[RPBE on r²SCAN geometries] Si(100)-(2×1) surface with all dimers doubly occupied by Cl (one per dimer atom), one impact of a neutral 35 eV Ar atom, incident along the normal, aimed at a point 0.1 Å from the highest Si atom, on a line that passes 0.75 Å from Cl 1.9 Å above the top and 0.10 Å from Si at the top, slab at 0 K, at the moment of the greatest force on the projectile (remark: not checked against measurements; one trajectory, not a mean): system potential energy measured from that of the unperturbed target and the free projectile = 14.39 eV
[r2SCAN] bare (100) face of W, one impact of a neutral 15 eV He atom, incident along the normal, on a line that passes 1.45 Å from W at the top and 1.70 Å from W at the top, slab at 0 K, at the moment of the greatest force on the projectile (remark: not checked against measurements; one trajectory, not a mean): system potential energy measured from that of the unperturbed target and the free projectile = 13.53 eV
[r2SCAN] fluorinated monoclinic HfO2(-111), with 18.3 F per nm², one impact of a neutral 35 eV Ar atom, incident along the normal, on a line that passes 1.14 Å from F 1.0 Å above the top and 1.30 Å from Hf 0.5 Å below the top, slab at 0 K, at the moment of the greatest force on the projectile (remark: not checked against measurements; one trajectory, not a mean): system potential energy measured from that of the unperturbed target and the free projectile = 7.29 eV
[r²SCAN+rVV10 on r²SCAN geometries] single layer of MoS2, one impact of a neutral 15 eV Ar atom, incident along the normal, aimed at a point 0.1 Å from the highest atom, which is S, on a line that passes 0.10 Å from S at the top and 1.73 Å from Mo 1.6 Å below the top, slab at 0 K, at the moment of the greatest force on the projectile (remark: not checked against measurements; one trajectory, not a mean): system potential energy measured from that of the unperturbed target and the free projectile = 7.42 eV
[RPBE on r²SCAN geometries] bare (111) face of Pt, one impact of a neutral 4 eV Xe atom, incident at 45° from the normal, on a line that passes 1.40 Å from Pt at the top and 1.12 Å from Pt at the top, slab at 0 K, at the moment of the greatest force on the projectile (remark: not checked against measurements; one trajectory, not a mean): system potential energy measured from that of the unperturbed target and the free projectile = 2.44 eV
[RPBE on r²SCAN geometries] amorphous SiO2 with 1.4 free OH per nm², one impact of a neutral 50 eV Ar atom, incident at 75° from the normal, on a line that passes 1.57 Å from O 0.6 Å below the top and 1.87 Å from O 0.4 Å below the top, slab at 0 K, at the moment of the greatest force on the projectile (remark: not checked against measurements; one trajectory, not a mean; a learned potential made the glass): system potential energy measured from that of the unperturbed target and the free projectile = 5.69 eV
[r2SCAN] bare Mo(110), one impact of a neutral 25 eV F atom, incident along the normal, aimed at a point 0.1 Å from the highest Mo atom, on a line that passes 0.10 Å from Mo at the top and 1.47 Å from Mo 2.1 Å below the top, slab at 0 K, at the moment of the greatest force on the projectile (remark: not checked against measurements; one trajectory, not a mean): system potential energy measured from that of the unperturbed target and the free projectile = 20.87 eV
[RPBE on r²SCAN geometries] bare (111) face of Cu, one impact of a neutral 5 eV Cl atom, incident along the normal, aimed at a point 0.1 Å from the highest Cu atom, on a line that passes 0.10 Å from Cu at the top and 1.36 Å from Cu 2.1 Å below the top, slab at 0 K, at the moment of the greatest force on the projectile (remark: not checked against measurements; one trajectory, not a mean): system potential energy measured from that of the unperturbed target and the free projectile = 3.48 eV
[r²SCAN+rVV10 on r²SCAN geometries] graphite cut parallel to the (0001) plane, one impact of a neutral 5 eV Ar atom, incident at 60° from the normal, on a line that passes 1.38 Å from C at the top and 1.31 Å from C at the top, slab at 0 K, at the moment of the greatest force on the projectile (remark: not checked against measurements; one trajectory, not a mean): system potential energy measured from that of the unperturbed target and the free projectile = 0.85 eV